DFT results

NiS6Ta3 in P6322, hexagonal by r2SCAN → formation enthalpy -1.15 eV per atom
3-fold coordinated VO with neighboring Ti and Mg in HfO2 for Δμ(O) = −4 eV by VASP (PBEsol, Makov-Payne) → thermal trap depth of the first electron 0.922 eV, effective Hubbard U of the defect 0.538 eV, binding energy 2.29 eV
CeTa3 in Pm-3m, cubic, (221) face, another cut by PBE (remark: perhaps lowered by a distortion) → specific surface energy 1.13 J/m2
Au3BiIn2 in Cmcm, orthorhombic by r²SCAN+rVV10 → magnetization M 0.00 μB per atom
SnS2 in P42/nmc by HSE06+D3 → cell volume per atom 24.8 A^3/atom
ordered Cs0.5Li0.5Cl in P4/nmm, tetragonal by r2SCAN → formation enthalpy -2.17 eV per atom
Al4C3NV8 in P-3m1, trigonal, (0001) face by r2SCAN → specific surface energy 2.53 J/m2
HfO4Pb in P2/c, monoclinic by r²SCAN+rVV10 → magnetization M 0.00 μB per atom
GaSe (dopant: Cd, doping density: 10^16.2/cm³, growth: 650 °C at anion share 0.9) by our DFT code (r²SCAN) → base-10 logarithm of the hole concentration per cm³ 16.11, acceptor ionization energy 0.124 eV, dopant supersaturation -0.291 eV
GaPt in P63/mmc, hexagonal by r2SCAN → calculated band gap Eg 0.00 eV; vs experiment: GaPt (B20, P213): band gap = 0 eV (a metal, no gap)
As2KNi2 in I4/mmm, tetragonal, (001) face, another cut, no spin by r2SCAN → specific surface energy 0.58 J/m2
Se4TeTh in Cmc21, orthorhombic by optB86b-vdW → formation enthalpy -0.79 eV per atom
GaAs, doped with 10^15.5 cm⁻³ Be and 10^18.2 cm⁻³ N, grown at 600 °C with anion share 0.5 by HSE (33% exact exchange) defect energies with PBEsol corrections in mass action → base-10 logarithm of the hole concentration per cm³ 15.50
Sc2RuTl in P4/mmm, (001) surface by r²SCAN+rVV10 → specific surface energy 1.21 J/m2
O4PdSe in C2/c, monoclinic by r2SCAN → formation enthalpy -0.55 eV per atom
Ge3O10Rh2 in C2/m, monoclinic by r2SCAN → formation enthalpy -1.39 eV per atom